DFT results

Task: estimate the r²SCAN+rVV10 result for the band of the Si-O stretch of O bonded to Mg and Si (the lower in wavenumber of 2 such; one mode per cell) at the reacting site before the step Mg-O-H* + HfCl4 → Mg-O-HfCl3* + HCl (earlier: MgCp2 binds at O-H and loses Cp as CpH, then H2O replaces the grafted group's Cp with OH, releasing CpH) on α-cristobalite SiO2(101) surface with 4.9 single silanol groups per nm² (supercell cross-section 1.6 nm²) (remark: other bonds also changed, which the equation doesn't show).
Answer: mean length of the bonds involved in the stretch 1.581 Å, longitudinal interatomic force constant (Cartesian IFC) of the bond 34.5 eV/Å² and share of the assigned vibration in the band 79 %